First-principles data

InSe multilayer of 4 layers with AbbA BccB AbbA BccB stacking, bottom-up stacking notation, uppercase anions by rev-vdW-DF2 (remark: not checked against measurements; sensitive to the choice of valence shells) => interlayer binding energy (per interface) 15.87 meV/Å²